First-principles data

Formula  Symmetry  System  Functional  Remark  Result
detachment of NO from surface-bound Ni(NO), with both NO and Ni staying adsorbed, on Ni/Si-terminated NiSi(111)  -  -  harmonic transition-state theory on RPBE//rev-vdW-DF2  the surface itself rearranges  log10(k1/s⁻¹), forward step, T = 200 °C 0.7; log10(k1/s⁻¹), forward step, T = 300 °C 2.5; log10(k1/s⁻¹), forward step, T = 400 °C 3.8; log10 of the backward rate constant in site⁻¹ s⁻¹ at 300 °C and unit coverages 2.4
HfSiO4  I41/amd  Al on Si's site, charge +1, spin 1, about C2 symmetry, nucleus: Al with 4 O at 1.68 to 1.79 Å, part of the defect, 1.79 Å from the atom with the most spin  DD-PBE0 on HSE06 geometries  a lower, rearranged state exists; the isotropic part lacks core polarization  isotropic component of the aluminum-27 hyperfine interaction -22.5 MHz; axial part b of the aluminum-27 hyperfine interaction (A∥ = A_iso + 2b) 0.85 MHz
a-InZnO (In:Zn = 1:2)  -  Zn atom (bonded to 4 O; 2.60 Å from the defect) at interstitial H (charge -1; as a hydroxyl; nearest metals Zn at 2.5 Å, Zn at 2.5 Å, Zn at 2.6 Å, Zn at 2.6 Å and In at 2.7 Å)  HSE06 on r2SCAN geometries  such values missed their lab check; a learned potential made the glass; it may ionize in a larger cell; metals trap two of the electrons, and in HSE06 such forms are almost never as stable as charge +1  C_Q(⁶⁷Zn) 35.7 MHz
adsorption structure of NF₃ on bare, non-hydroxylated m-ZrO₂(1̄11)  -  adsorbed as the whole molecule, 0.75 per square nanometre  r2SCAN+rVV10  at best metastable, as a reacted form is lower in r2SCAN+rVV10  minimum N-Zr distance between adsorbate N and surface Zr 2.66 Å; largest change in F–N bond distance upon adsorption -0.021 Å